First-principles data

With HSE06-D3//r2SCAN+rVV10, we obtain for tBuNH2 adsorbed on amorphous SiO2 with 4.1 OH per nm² (coverage 0.69 per nm², reacted: C4H12N (with H from the surface, unbound)) (remark: the same calculation in r2SCAN+rVV10 missed its lab check; one small patch, and a learned potential made the glass; the surface is metastable, as it has a lower form; other products may be lower) a reactive adsorption energy from the gas (negative if exothermic) of -1.36 eV.
With HSE06-D3//r2SCAN+rVV10, we obtain for InMe3 adsorbed on Si(100)-(2×1), with one F on each dimer atom (coverage 0.85 per nm², reacted: split into InC2H6F (with F from the surface, unbound) and CH3 (on Si), 1 In-C bond opened) (remark: not checked against measurements; other products may be lower) a reactive adsorption energy from the gas (negative if exothermic) of -1.65 eV.